Computed values

[DFT (r2SCAN)] As on Ga's site with added H near the interface of Al2O3 on As-terminated In0.5Ga0.5As(001), 2.3 Å deep in In₀.₅Ga₀.₅As, interface 1, top As-terminated In₀.₅Ga₀.₅As(001)/Al₂O₃ interface (remark: one site in one model; one charge is only metastable; the same calculation in HSE06 missed its lab check): defect transition level (+1/0) above EV of In₀.₅Ga₀.₅As = 0.65 eV, defect transition level (+1/-1) above EV of In₀.₅Ga₀.₅As = 0.48 eV, defect transition level (0/-1) above EV of In₀.₅Ga₀.₅As = 0.31 eV